First-principles data

- rutile TiO2, (001) film with in-plane lattice parameters fixed to those of MoO2, I-4 symmetry, ideal rutile axes ordered a ≤ b: DFT (LDA) (remark: the same calculation in r2SCAN+rVV10 missed its lab check; r2SCAN+rVV10 missed a lab check of how strain shifts anatase's soft mode; undoped rutile TiO2 comes out much too soft) wavenumber of the soft transverse optical phonon polarised along a 138 cm^-1, soft-mode frequency along the b axis 138 cm^-1, soft-mode wavenumber along c 200 cm^-1, a-axis soft-mode contribution normalized to the a-axis ionic dielectric constant 0.46, fractional soft-mode contribution to ε_ion along b 0.46, c-axis soft-mode contribution normalized to the c-axis ionic dielectric constant 0.64
- molybdenum [Im-3m], Si_Mo at the 1/2⟨111⟩ edge dislocation, b = 1/2⟨111⟩, ξ ∥ ⟨112⟩, (110) glide plane, defect repeated periodically every 7.7 Å along the line: DFT-PBEsol nearest-neighbor distance of Si in the bulk 2.71 Å, q_Löwdin(Si), bulk -0.33 e
- Al0.67Sc0.33N (wurtzite), Ca content 2.08% and Ti content 2.08% of cation sites, zero stress, one Al30Sc16TiCaN48 special quasirandom structure (SQS), single-domain: DFT (r2SCAN) (remark: not checked against measurements) second-order elastic constant C11 301 GPa, second-order elastic constant C12 146 GPa, second-order elastic constant C13 130 GPa, second-order elastic constant C33 200 GPa, second-order elastic constant C44 100 GPa
- reaction PH2(OH)(g) + e⁻ → PH2⁺(g) + OH⁻(g) + e⁻: r²SCAN-D4//ωB97X-D3(BJ) (remark: not checked against measurements) 0 K thermochemical threshold energy 12.12 eV
- indium gallium zinc oxide [P2/m], pair made of an aluminum substitutional on gallium and an aluminum substitutional on zinc, +1 charge state, Ga and Zn arranged in ordered rows: DFT (r2SCAN) q_Bader(O) averaged over 2 atoms 3.3 Å from the defect center -1.44 e, net Bader charge of one oxygen atom located 3.5 Å from the centre of the defect -1.30 e, net Bader charge of one oxygen atom located 3.6 Å from the centre of the defect -1.30 e, net Bader charge of one gallium atom located 3.6 Å from the centre of the defect 1.91 e, net Bader charge of one zinc atom located 3.6 Å from the centre of the defect 1.33 e, q_Bader(Zn) averaged over 2 atoms 4.3 Å from the defect center 1.33 e
- WCl5 adsorbed on fluorinated monoclinic HfO2(-111), with 18.3 F per nm², coverage 0.76 per nm², intact: r²SCAN+rVV10 (remark: not checked against measurements; the surface is metastable, as it has a lower form; a bond of the surface opens) adsorption energy, defined as E(adsorbate/surface) − E(surface) − E(free adsorbate) -1.22 eV
- monoclinic ZrO2, space group P21/c, with Ge substituted on 6.25% of the cation sublattice, on a (001) polar-phase template at -2% epitaxial strain, in its own energetically favored orientation, one Zr30Ge2O64 quasirandom configuration: DFT (r2SCAN) (remark: not checked against measurements) average clamped static dielectric constant 19.6, static permittivity normal to the film at fixed strain, with its long axis along the film's normal and its twofold axis in the film's plane 16.5, ⟨ε_∞⟩ 4.85, minimum principal value of the static relative permittivity tensor at fixed strain 16.3, intermediate principal value of the clamped static dielectric tensor 21.0, maximum principal static dielectric constant, strain-clamped 21.4
- H interstitial near the amorphous ZrO2/amorphous Al2O3 interface, 0.6 Å inside a-Al2O3 from interface 1, coordinated by 1 O (q = +1) or by 1 Al and 1 Zr (q = -1): DFT (r2SCAN) (remark: one site in one model; a metastable level in HSE06; the H stays a proton, with its electrons on the stack's own atoms; the same calculation in HSE06 missed its lab check) +1/0 CTL referenced to the VBM of amorphous ZrO2 3.83 eV, 0/-1 CTL referenced to the VBM of amorphous ZrO2 2.21 eV
- β-Si3N4(10-10) (NH2: 4.5 nm⁻², NH: 4.5 nm⁻²), etch step (*N)3Si(NH2) + HCl(g) → (*N)3SiCl + NH3(g) (HCl replacing NH2), 1.32 nm² supercell: r²SCAN+rVV10 computed band gap of the thin slab before the reaction step, including surface states 4.13 eV, computed post-step slab gap (thin slab, incl. surface states, free of gaseous products) 4.33 eV
- 4H-carborundum [P6_3mc], tungsten substitutional on silicon, polytype 4H, quasicubic silicon lattice site, charge-neutral with 2 unpaired electrons: DFT-PBEsol (remark: from a small supercell, whose images affect the defect strongly) on-site IFC of W (softest axis) 17.4 eV/Å², W self-force constant in the principal direction of intermediate stiffness 28.3 eV/Å², maximum principal value of the onsite force-constant tensor Φ_ii of the tungsten atom 28.3 eV/Å²
- θ-CuAl2 (101)[010] symmetric tilt grain boundary with Ni replacing Cu, solute coverage 1.08 atoms/nm²: PBEsol + Landauer transport (remark: the same calculation in r2SCAN missed its lab check on pure metals' clean boundaries; a lower structure of the clean boundary exists; may not be converged) added area-specific resistance vs. the undoped boundary 0.015 fΩ m², specific resistance 0.652 fΩ m², average electron reflection coefficient 39.8 %, Landauer conductance per unit area 0.6094 ×10¹⁵ S/m²
- substitutional B on the Ga site at the 180° domain wall lying in the (21-30) plane of wurtzite GaN, IDB* domain wall, kink-to-kink distance 2½ cells, step carried by the kinks already present, charge state q = 0, planar defect density of 1 per 87 Å² of wall: LDA on r²SCAN+rVV10 geometries (remark: not checked against measurements) defect binding energy at the domain wall, where positive values favor binding 0.250 eV, magnitude of the energy change of the defect from one domain to the other 0.000 eV
- antiparallel-stacked SnSe2 bilayer (interlayer sliding, AbC AcB → AbC BaC), strain: +4% biaxial, stacking order: bottom → top, anions: uppercase: HSE06-D3(BJ) on r²SCAN+rVV10 geometries (remark: not checked against measurements) electrostatic potential step change (top − bottom, in vacuum) -59.1 mV, switchable P_2D (half the absolute change in vertical dipole per area) 0.262 pC/m
- fluorinated β-Ga2O3 (010) surface with an F coverage of 11.6 nm⁻², ligand transfer F* + GeCl4 → Cl* + GeFCl3, which hands Cl to a top Ga atom (originally bonded to 3 F and 2 O), surface unit cell of 1.37 nm²: r²SCAN+rVV10 (remark: the surface is metastable, as it has a lower form) atomic charge of the reacting Ga atom at the transition state from Bader analysis 2.05 e, atomic charge of the reacting F atom at the transition state from Bader analysis -0.74 e, atomic charge of the reacting Ge atom at the transition state from Bader analysis 2.06 e, atomic charge of the reacting Cl atom at the transition state from Bader analysis -0.52 e
- amorphous SiO2 with 4.1 OH/nm², band of the O-H stretch of hydrogen-bonded OH bonded to Si (one mode per cell) at the reacting site before the step O-H* + (O)2HfCl2* → (O)3HfCl* + HCl (earlier: HfCl4 binds at O-H and loses Cl as HCl, then the grafted group loses Cl as HCl to another O-H), 1.5 nm² supercell: rev-vdW-DF2 (remark: one small patch, and a learned potential made the glass) d_avg of the bonds involved in the stretching mode 0.981 Å
- reaction intermediate for Si–N bond cleavage by OH⁻ in the SiCN cluster model Si(OH)3-N(CH3)2 in aqueous solution, 3 further explicit waters, etchant at 1 mol/L, associative path; at this point: adduct: ωB97M-V/SMD//B3LYP-D4 WBI(Si–N_leaving) 0.30, q_IAO(central Si) 1.81 e, leaving-nitrogen IAO charge -0.47 e
- Sc-doped wurtzite GaN with Sc on 16.7% of cation sites, (0001) epitaxial film, +3% biaxial strain, alloy modeled by one Ga40Sc8N48 SQS, polarization reversal of 48 formula units along the lowest path found without constraints: r²SCAN+rVV10 V_TS per cation 24.60 Å³, axial ratio c/a at the transition state 1.536, computed band-gap energy (at the transition state) 2.09 eV
- O at an interstitial site in amorphous In-Ga-Zn oxide (In:Ga:Zn = 5:1:6 at. ratio), Fermi energy at the conduction band edge, ½O2 reference, site relaxing to an O–O peroxide dimer in the 0 charge state, with Ga at 1.88 Å and Zn at 1.98 Å on one end, two Zn at 1.98 and 2.01 Å on the other: hybrid DFT (HSE06) (remark: a learned potential made the glass; not checked against measurements, and a related check on crystals missed; one site in one model) charged-state formation energy (q = 0) 0.62 eV
- surface reaction NH_ad → H_ad + N_ad on the mixed Ru–Si termination of RuSi(110) (structure type CsCl): RPBE//rev-vdW-DF2 energy barrier for the surface reaction from the adsorbed initial state 1.42 eV
- aniline adsorbed on TiN(111), with a full layer of O in the places of the next N, and H on one O in three, intact molecule, surface coverage 1.08 nm^-2: r²SCAN+rVV10 (remark: an idealized termination) O-H(surf)···N hydrogen bond length (shortest, H···N) 1.73 Å, largest Δd(C-N) on adsorption 0.023 Å
- antiparallel bilayer of H-WTe2 on H-MoTe2 in AbA CbC stacking, stacking listed bottom to top, anions in uppercase, layers strained to a common in-plane lattice constant: optB86b-vdW (remark: not checked against measurements) VB edge position relative to E_vac on the upper side -4.856 eV, conduction band edge E_c relative to the vacuum level on the upper side -3.863 eV
- Al2CuMg [Cmcm]: hybrid DFT (HSE06) (remark: not checked against measurements) ballistic-limit conductance per cross-sectional area, current crossing the (111) plane 0.652 ×10¹⁵ S/m², direction-averaged specific Sharvin conductance 0.615 ×10¹⁵ S/m²
- amorphous In2O3 (a-In2O3), O atom (bonded to 4 In; 3.30 Å from the defect) at an O vacancy holding one H (charge -1; as H on metal; the missing O was bonded to 3 In; nearest metals In at 1.8 Å, In at 1.9 Å, In at 2.2 Å, In at 3.5 Å and In at 3.5 Å): DFT (r2SCAN) (remark: not checked against measurements; a learned potential made the glass; it may ionize in a larger cell; metals trap two of the electrons, and in HSE06 such forms are almost never as stable as charge +1; without the cell's charged background, about 0.2 eV higher per unit of positive charge; with the core hole its sign may differ) O 1s binding energy shift in the initial-state approximation, relative to the O mean in the pristine film 0.30 eV, initial-state O 1s core-level shift (CLS) from the same atom's binding energy in the pristine structure -0.15 eV
- electron-induced heterolytic cleavage MoO2ClBr → MoOClBr⁺ + O⁻ in the gas phase: r²SCAN-D4//ωB97X-D3(BJ) (remark: not checked against measurements) 0 K thermochemical threshold energy 13.74 eV
- amorphous Si30B8O72 (borosilicate glass, 4 B : 15 Si), reaction B-O + HF → B-F + H-O of one molecule with one B-O bond, at the bond giving the lowest saddle point located: r²SCAN+rVV10 (remark: barely checked against measurements; the glass is a bond-switching model; probably about 0.2 eV too low, to judge by coupled cluster on molecules) energy barrier relative to the most stable pre-reaction complex at the bond 0.88 eV
- zinc-blende SiGe [F-43m], C on Si's site next to a vacancy of Si, an ordered alloy, net spin 1 μB at charge +1 and 0 μB at charge 0: HSE06 + one-dimensional multiphonon theory (remark: the same atoms are lower as another defect; the spin is unsure; may be a broken-symmetry spin state; such values missed their lab check badly, and real capture can be far faster) hole capture cross section by direct multiphonon emission at 300 K for the defect in charge state 0 3.2e-14 cm², hole capture cross section by direct multiphonon emission at 150 K for the defect in charge state 0 6.2e-14 cm², hole capture cross section by direct multiphonon emission at 450 K for the defect in charge state 0 2.2e-14 cm², C_p (300 K, direct multiphonon capture, defect charge q = 0 before capture) 5.6e-07 cm³/s, activation energy of the hole capture cross section near 300 K for charge state 0 -0.03 eV
- F-loss channel forming Sn(NH2)3⁻ in DEA to gaseous SnF(NH2)3: CCSD(T)//ωB97X-D3(BJ) (remark: not checked against measurements) 0 K thermochemical threshold energy 3.03 eV
- SiBr3N(CH3)2 adsorbed on Si-terminated Mo5Si3(110): rev-vdW-DF2 (remark: this method missed its lab check) energy of adsorption (negative = exothermic) -0.67 eV, ΔE_form against gas-phase CH4, NH3, SiH4, HBr and H2 -1.62 eV
- CH2NCH/MoSi2(110) (tetragonal phase, Mo/Si-terminated): RPBE//rev-vdW-DF2 (remark: the same calculation in rev-vdW-DF2 missed its lab check) formation energy referenced to gas-phase CH4, NH3 and H2 3.30 eV
- amorphous TiO2 with 4.1 OH/nm², reaction [C2H3O2]* + TiCl4 → Cl* + [C2H3O2]TiCl3* at a full inhibitor layer of acetic acid (bound by AcOH + OH* → C2H3O2* + H2O; 4.1 per nm²), 1.46 nm² supercell, gas pressure 10 Pa: transition-state theory on r²SCAN+rVV10 (remark: not checked against measurements; from a constrained structure, not a true saddle; one patch of a glass that a learned potential made; the top lies beyond the product, and no barrier on the way was located; with estimated vibrations) log10 of the attempt frequency for reaction from the adsorbed state in s⁻¹ at 250 °C 13.1
- RuO4 adsorbed on a free monolayer of MoS2, with one top S in 16 missing, coverage 0.72 per nm², reacted: split into RuO3 (unbound) and O (on Mo), 1 Ru-O bond opened: RPBE-D3//r²SCAN+rVV10 (remark: not checked against measurements; other products may be lower) reactive adsorption energy E_ads vs. gas-phase adsorbate (more negative = stronger binding) -2.46 eV
- gas-phase ligand exchange Ir(Me-amd)(CO)2 + BH3 → IrH(CO)2 + BH2N(C(CH3)(NCH3))(CH3), Me-amd: N,N'-dimethylacetamidinate: r²SCAN-D4//ωB97X-D3(BJ) (remark: not checked against measurements) molar reaction enthalpy Δ_rH at T = 298 K 28.8 kJ/mol